Calculated properties

With non-spin-polarized r2SCAN+rVV10//rev-vdW-DF2, we obtain for the bond scission of adsorbed HCHO that gives HCO* and H* on iridium (111) (remark: the same calculation in rev-vdW-DF2 missed its lab check; these minima needn't be the lowest) a forward barrier from the local minimum just before the transition state of 0.080 eV and a reverse barrier from the local minimum just after the transition state of 0.660 eV.